Calculated properties

| compound | symmetry | functional | theoretical bandgap [eV] |
|---|---|---|---|
| K2Rb2SeS | Pmn21, #31 | r2SCAN | 2.67 |